formula & symmetry & case & method & density of states within about 0.4 eV of the Fermi level [states/eV per atom] \\
\hline
tetragonal TiGaAl & I4$_{1}$/amd & - & r2SCAN+SOC & 0.412 \\
tetragonal Ba$_{2}$Al$_{7}$Ge & P$\bar{4}$m2 & substitutional silicon on the aluminum site (site 3 of 5), 1 in 28 & HISS & 0.203 \\
trigonal Y$_{3}$PtAuAgIn$_{3}$ & P3 & neutral indium self-interstitial, 27-atom cell & r2SCAN+SOC & 0.328 \\
orthorhombic Ca$_{2}$Pt$_{3}$InGa$_{4}$ & C222 & substitutional zinc on the gallium site (site 1 of 3), 1 in 12 & r2SCAN+SOC & 0.422 \\